Calculated properties

Calculations on a tungsten dopant on a hafnium site (W$_{Hf}$) in polar orthorhombic hafnium oxide [No. 29] (charge 0, spin 1, about C1 symmetry, nucleus: Hf with 7 O at 2.04 to 2.24 Å, 3.43 Å from the atom with the most spin) with DFT-HSE06 (remark: the electron may be partly the host's own) yield a spin density integrated over the atom's Voronoi cell of 0.004 electrons, a l = 0 projected spin population in the atom's PAW sphere of 0.001 electrons and a d-orbital spin population in the atom's PAW sphere of 0.003 electrons.

Calculations on a nickel–boron defect pair (Ni$_{i}$–B$_{Si}$) in silicon (charge 0, spin 1/2, about Cs symmetry, nucleus: Si with 4 Si at 2.36 to 2.44 Å and 1 Ni at 2.44 Å, 2.44 Å from the atom with the most spin, mean of 2 alike) with r2SCAN on HSE06 geometries (remark: another electronic state than HSE06's) yield a spin density integrated over the atom's Voronoi cell of 0.033 electrons.

With r2SCAN on HSE06 geometries, we obtain for W on C's site in C [Fd-3m] (charge 0, spin 1, about Td symmetry, nucleus: C with 4 C at 1.52 to 1.55 Å, 3.94 Å from the atom with the most spin, mean of 12 alike) a spin density integrated over the atom's Voronoi cell of 0.004 electrons.

Calculations on B on C's site next to S on C's site in 4H-SiC [P63mc] (4H polytype, charge 0, spin 1/2, on the hexagonal site of C and the quasi-cubic site of C, about C1 symmetry, nucleus: C with 4 Si at 1.88 to 1.89 Å, 3.56 Å from the atom with the most spin) with r2SCAN on HSE06 geometries (remark: probably depends on the cell's size) yield a spin density integrated over the atom's Voronoi cell of 0.005 electrons.

Calculations on Ni on Al's site in alpha-Al2O3 [R-3c] (charge 0, spin 1/2, about C1 symmetry, nucleus: Ni with 6 O at 1.87 to 2.01 Å, part of the defect and with the most spin) with PBEsol on HSE06 geometries yield a spin density integrated over the atom's Voronoi cell of 0.728 electrons.

Calculations on an osmium dopant on a silicon site (Os$_{Si}$) in alpha-quartz silica (charge +2, spin 1, about C2 symmetry, nucleus: Si with 4 O at 1.58 to 1.72 Å, 3.27 Å from the atom with the most spin, mean of 2 alike) with DFT-HSE06 (remark: the ground state is unsure) yield a spin density integrated over the atom's Voronoi cell of 0.005 electrons, a l = 0 projected spin population in the atom's PAW sphere of 0.001 electrons, a l = 1 component of the spin population in the atom's PAW sphere of 0.002 electrons and a d-orbital spin population in the atom's PAW sphere of 0.002 electrons.

Calculations on a hafnium–carbon defect pair (Hf$_{Al}$–C$_{N}$) in aluminum nitride (charge -1, spin 1/2, about Cs symmetry, nucleus: Al with 4 N at 1.85 to 1.90 Å, 5.32 Å from the atom with the most spin, mean of 2 alike) with PBEsol on HSE06 geometries yield a spin density integrated over the atom's Voronoi cell of 0.008 electrons.

With DD-PBE0 on HSE06 geometries, we obtain for a vacancy–yttrium defect pair (V$_{O}$–Y$_{Zr}$) in ordered Hf$_{0.5}$Zr$_{0.5}$O$_2$ [No. 7] (polar orthorhombic phase, Hf and Zr in alternate (001) planes, charge 0, spin 1/2, on the O site with 1 Hf and 2 Zr at a mean 2.11 Å, about C1 symmetry, nucleus: Hf with 6 O at 2.03 to 2.20 Å, with the most spin) a spin density integrated over the atom's Voronoi cell of 0.232 electrons.